Calculated properties

B2 TiAu (space group Pm-3m) by PW91 -> net magnetic moment 0.43 μB per atom